Simulation summary

PET-OMAD-S (machine-learned potential) run on ZnWN2 (zinc tungsten nitride) (#194) finished: V/N = 9.8 Å³/atom
MACE-MPA-0 (machine-learned potential) run on Fe2Co3Ge (iron cobalt germanide) (#164) finished: lowest optical phonon frequency at Γ (imaginary shown as negative) = 141.2 cm^-1